Simulation summary

low-density a-InGaZnO4 model with ρ = 4.75 g·cm⁻³, In atom (bonded to 4 O and 1 H; to 5 O without the defect; 1.97 Å from the defect) at an O vacancy holding two H (charge +2; as one H on metal and a hydroxyl; the missing O was bonded to 2 In and 1 Ga; nearest metals Ga at 1.7 Å, In at 2.0 Å, In at 2.4 Å, Ga at 3.3 Å and Zn at 3.8 Å) by LAK on r²SCAN geometries (remark: such values missed their lab check, which had only other elements; a learned potential made the glass) -> ¹¹⁵In NMR quadrupolar coupling parameter C_Q -81 MHz